Si dangling bond with mixed back-bonding (two O, one Si) near SiO2-covered Si(110), 1.4 Å into the amorphous SiO2 from interface 1, total charge 0, reaction: Si• + H2O → Si-OH + H by r²SCAN (remark: one path at one site in one model; the released atom ends up bonded, not free; an end point may not be fully relaxed; more than one step, with one saddle converged; the path dips below its start; only H's modes are counted; not checked against measurements) => zero-point energy correction to the forward activation energy, with hydrogen -0.232 eV, zero-point energy correction to the forward activation energy, with deuterium -0.164 eV, zero-point vibrational energy correction to the reverse activation barrier, ordinary hydrogen (¹H) -0.045 eV, zero-point energy correction to the reverse barrier for deuterium -0.032 eV, ZPE(final state) − ZPE(initial state), H isotope -0.188 eV, ΔZPE of reaction for D -0.133 eV
ordinary bond between two C atoms close to where SiO2 meets the polar faces of 4H-SiC (interface model 4), 1.1 Å into the 4H-SiC from interface 1, the Si face, (0001), of 4H-SiC against SiO2, total charge 0, reaction: C-C + NH3 → C-NH2 + H-C by r²SCAN (remark: one path at one site in one model; only H's modes are counted, with one too many at the saddle; not checked against measurements) => zero-point energy correction to the forward activation energy, with hydrogen -0.004 eV, zero-point energy correction to the forward activation energy, with deuterium -0.003 eV, zero-point vibrational energy correction to the reverse activation barrier, ordinary hydrogen (¹H) 0.036 eV, zero-point energy correction to the reverse barrier for deuterium 0.025 eV, ZPE(final state) − ZPE(initial state), H isotope -0.040 eV, ΔZPE of reaction for D -0.028 eV